bare (001) surface of C54-TiSi2, surface Ti atom (bonded to 8 Si, and to Cl and Al of the adsorbate; 0.1 Å above the adsorbate-free surface's top heavy atom) beside intact adsorbed AlCl3, adsorbed at a surface density of 0.64 × 10¹⁴ per cm² | r2SCAN on r2SCAN+rVV10 geometries (remark: the thin slab distorts; the surface is metastable, as it has a lower form; at best metastable, as a reacted form is lower; a bond of the surface opens) | Q_Bader of Ti (ground state): 1.35 e | Bader atomic charge q(Ti) in the core-hole final state, hole charge counted: 0.95 e
single Ir adatom on bare Ti-terminated TiN(111) | RPBE (remark: the same calculation in r2SCAN+rVV10 missed its lab check on barriers; the program warned about an electronic state; the slab's magnetism may be an artefact) | Ea for hopping along the fast-diffusion direction: 0.300 eV
Cu(111) (clean surface), trimethoxy(phenyl)silane adsorbed, 1.48 nm² supercell | rev-vdW-DF2//r2SCAN+rVV10 (remark: this method missed its lab check on desorption) | adsorption energy for molecular (undissociated) adsorption, negative if favourable: -0.85 eV
Ca-substituted polar orthorhombic HfO2 with Ca on 3.12% of cation sites and 1.56% of the O sites vacant to compensate it, uniform switching through the tetragonal structure, (001) film, ε_biax = 0%, one quasirandom Hf31CaO63 cell | DFT (PBEsol) (remark: not checked against measurements) | polarization reversal barrier: 64.7 meV per formula unit | reaction energy of polarization switching, E_final − E_initial, without dopant rearrangement: 15.3 meV per formula unit | c-axis spontaneous polarization, half the polarization change on switching: 50.0 μC/cm²